Computed values

Within rev-vdW-DF2, the reaction H2* + Cl* → HCl* + H* on Si-terminated MnP-type RhSi(011) (axes b < a < c) (remark: not checked against measurements) is found to have a reaction energy at infinite separation of the adsorbed species of 0.79 eV. Within RPBE, a single Ru adatom on one layer of pseudomorphic Rh on Ir(111) (remark: the same calculation in r2SCAN+rVV10 missed its lab check on metal adatoms; the added element's arrangement is assumed) is found to have an adatom adsorption energy E_ads (gas-phase atom as zero, negative if bound) of -3.917 eV. the reaction AlH(N(CH3)2)2* → AlH(N(CH3)2)* + N(CH3)2* on Al-terminated γ-TiAl(110) was studied in harmonic transition-state theory on RPBE//rev-vdW-DF2, where its base-10 logarithm of the forward reaction rate constant in s⁻¹ at 200 °C equals 4.6, its base-10 logarithm of the forward reaction rate constant in s⁻¹ at 300 °C equals 6.3, its base-10 logarithm of the forward reaction rate constant in s⁻¹ at 400 °C equals 7.4, its lg(k_rev/s⁻¹) at 300 °C, site-normalised, unit coverages equals 8.3 and its reactive sticking coefficient at 300 °C (log10) equals -0.2. Within ωB97M-V//ωB97X-D3(BJ), the gas-phase dissociative electron attachment e⁻ + SnMeBr2 → SnMeBr⁻ + Br (remark: not checked against measurements) is found to have a thermochemical threshold at 0 K of 0.67 eV. a tetragonal PbTiO3(001) thin film (space group P4mm) with platinum (001) top and bottom electrodes shorted together (13 cation planes thick, ending in PbO, fcc Pt strained to fit the film, abrupt single-domain model, planes counted from the interface that the polarization points away from) was studied in r2SCAN+rVV10 (remark: not checked against measurements), where its plane-resolved DOS at E = E_F in cation plane no. 7 equals 1e-05 per eV per cation, its plane-resolved DOS at E = E_F in cation plane no. 8 equals 2.6e-05 per eV per cation, its plane-resolved DOS at E = E_F in cation plane no. 9 equals 4.4e-05 per eV per cation, its plane-resolved DOS at E = E_F in cation plane no. 10 equals 0.00052 per eV per cation, its plane-resolved DOS at E = E_F in cation plane no. 11 equals 0.0015 per eV per cation and its plane-resolved DOS at E = E_F in cation plane no. 12 equals 0.010 per eV per cation. Within PBE0-D3(BJ), gaseous Sn(iPr-amd)2 (iPr-amd: N,N'-diisopropylacetamidinato) is found to have a minimum Sn-N distance from the central atom to a ligand of 2.196 Å, a longest Sn–N distance from central atom to ligand of 2.402 Å, an intrinsic atomic orbital (IAO) charge of the central Sn atom of 0.68 e and a Bader partial charge on the Sn centre of 1.23 e. Zr on La's site in hexagonal La2O3 in P-3m1 (net spin 1 μB at charge 0 and 0 μB at charge -1) was studied in DD-r2SCAN (remark: such values missed their lab check), where its vertical electron photoionization energy of the defect in charge state -1 equals 1.56 eV. A Mo atom (in ClMoO2; bonded to 2 O and Cl, and to O of the surface) of the adsorbed product of the step O-H* + MoO2Cl2 → O-MoO2Cl* + HCl on hydroxylated bixbyite Y2O3(111), with 3.1 bridging OH per nm² (coverage 0.52 per nm²) was studied in PBEsol ΔSCF on r2SCAN+rVV10 geometries (remark: its lab check passed, but had no case like this; its calibration, in a metal, may not carry over; the product may have lower forms; less sure, as electrons probably drifted into a level that the hole pulls down; functionals disagree widely; less sure for a transition metal in a compound), where its Mo 3d5/2 BE (vs. E_vac of the adsorbate-free surface, one-point calibration to experiment) equals 236.33 eV. A Mn_Si center in beta-silicon nitride (charge -1, spin 2, about Cs symmetry, nucleus: N with 2 Si at 1.67 Å and 1 Mn at 1.93 Å, 1.93 Å from the atom with the most spin, mean of 2 alike) was studied in DD-PBE0 on HSE06 geometries, where its a_iso(¹⁴N) equals 2.26 MHz, its b(¹⁴N) in A∥ = a + 2b equals 0.78 MHz, its C_Q(¹⁴N) equals 1.08 MHz and its spin density integrated over the atom's Voronoi cell equals 0.077 electrons. Within harmonic transition-state theory on RPBE//rev-vdW-DF2, CCCCC(a) → CCC(a) + C2(a) at the Si-terminated Mo3Si(110) surface (remark: the barrier may be far too high, as the path may not begin at the reactant's lowest pose) is found to have a base-10 logarithm of the forward reaction rate constant in s⁻¹ at 200 °C of -2.2, a base-10 logarithm of the forward reaction rate constant in s⁻¹ at 300 °C of 0.5, a base-10 logarithm of the forward reaction rate constant in s⁻¹ at 400 °C of 2.5 and a lg(k_rev/s⁻¹) at 300 °C, site-normalised, unit coverages of 4.7. An O atom (in a molecule with no bond to the surface; bonded to H and S; donating an H bond to O) of intact adsorbed MeSO3H on α-cristobalite SiO2(101) surface with 4.9 single silanol groups per nm² (coverage 0.61 per nm²) was studied in PBEsol ΔSCF on r2SCAN+rVV10 geometries (remark: not checked against measurements), where its core-level O 1s binding-energy shift (relative to O bonded to H and S in gaseous MeSO3H) equals -1.14 eV. Rh2Si(1 1 1) surface in Pnma, No. 62 (outer planes as cut: Rh/Rh/Si/Si at depths of 0.0/0.2/0.8/1.0 Å, axes: 5.5 × 3.9 × 7.4 Å) was studied in r2SCAN+rVV10//rev-vdW-DF2 (remark: not checked against measurements), where its E_surf (at mid-range chemical potentials) equals 2.55 J/m^2. (La, Ta) co-doped monoclinic ZrO2 (P21/c) with 6.25% La and 6.25% Ta on the cation sites (clamped to the polar phase's (001) plane at -2% biaxial strain, in its own lowest orientation, one quasi-random Zr28La2Ta2O64 cell) was studied in DFT-LDA (remark: not checked against measurements), where its orientationally averaged static dielectric constant, clamped cell equals 19.6, its strain-clamped static relative permittivity normal to the film, longest cell axis out of plane and unique twofold axis in plane equals 16.6, its ⟨ε_∞⟩ equals 5.38, its lowest principal clamped static permittivity ε^S equals 16.4, its median principal value of the static relative permittivity tensor, constant strain equals 20.6 and its highest principal static relative permittivity at constant strain equals 21.9. polar orthorhombic (Pca21) Hf0.5Zr0.5O2 with Se on 3.12% of the anion sites (stress-free, one quasi-random Hf16Zr16O62Se2 cell) was studied in GGA-PBEsol, where its orientationally averaged static dielectric constant, clamped cell equals 26.7, its static dielectric constant along the long a axis at fixed strain equals 23.2, its low-frequency dielectric constant along [010], clamped cell equals 27.7 and its static relative permittivity ε_r along the polar c-axis at constant strain equals 29.3. Within HSE, a Rh_Zn center in zinc oxide (net spin 2 μB at charge +1 and 3 μB at charge 0) (remark: a lower electronic state was found; one vibration describes it poorly; such barriers missed their lab check, and real ones can be far lower) is found to have a height of the crossing point above the initial-state minimum in the configuration coordinate diagram, electron capture at q = +1 of 0.24 eV. The ligand transfer F* + SnCl4 → Cl* + SnFCl3, which hands Cl to a top Al atom (originally bonded to 5 F) on α-AlF3(01-12) at its fivefold site (1.92 nm² cell) was studied in RPBE//r2SCAN+rVV10 (remark: r2SCAN+rVV10 missed its lab check on barriers; a higher saddle may lie on the way; no saddle was found; the ligand ends on another atom), where its E_a,overall (largest rise from any state to a later one, incl. desorption) equals 0.71 eV.